First-principles data

Crystal  Symmetry  System  Functional  Remark  Formation energy [eV per atom]
BaMgGa4  P6/mmm  -  PET-OMAD-S (machine-learned potential)  -  -0.4
Be2C3  Pnnm  -  LDA  doubtful: it includes the strain energy of another functional's geometry  0.4
Cr3W6Mo2  C2/m  -  OFR2  doubtful: it includes the strain energy of another functional's geometry  0.1
Pt3S3Se2Te  P3m1  -  rev-vdW-DF2  -  0.0
VSnSe3Te  Pm  -  rev-vdW-DF2  -  -0.4
Y2Co3RuGe4  P-4m2  -  SCAN  doubtful: it includes the strain energy of another functional's geometry  -0.7
LaMnNP  P4/nmm  ferromagnetically ordered  PBEsol  -  -1.2
Sr3ZrTi2O9  P-3m1  -  AM05  doubtful: it includes the strain energy of another functional's geometry  -3.3